DFT results

Q: What does DFT-PBEsol give for HfZr2Ti2N5 in R3m, rhombohedral (+1.5% biaxial strain parallel to (0001))?
A: The out-of-plane strain normal to (0001) is -1.213 %.

Q: What does DFT-r2SCAN give for Pb2GeGa5 in P3m1, trigonal?
A: The calculated bandgap is 0.00 eV.

Q: What does SevenNet-0 (machine-learned potential) give for Hf3Co4Ni2Si6 in F222 (-0.5% biaxial strain in the (001) plane)?
A: The strain energy is 0.534 meV/atom and the average in-plane stress (tensile positive) is -1.269 GPa.

Task: estimate the DFT (LDA) result for FeSbS2Te2 in P-6m2, hexagonal.
Answer: magnetic moment 0.25 μB/atom

Task: estimate the DFT-PBE result for InGaSTe in Pm, monoclinic (remark: doubtful: the k-points may have missed a band edge, or a crossing of bands).
Answer: average electron effective mass 0.36 mₑ

Q: What does DFT-PBE give for Mo2CoNi in Pmmm, orthorhombic?
A: The mean density of states in a window of roughly ±0.2 eV centred on E_F is 0.830 states/eV per atom and the mean Fermi velocity ⟨v_F⟩ is 3.298 10⁵ m/s.

Q: What does DFT-PBE give for K2VAsO6 in Fm-3m (at 9 GPa) (remark: doubtful)?
A: The ε_s is 534.3.

Q: What does DFT-PBEsol give for TiMoSi2 in P21/m, monoclinic?
A: The calculated bandgap is 0.00 eV.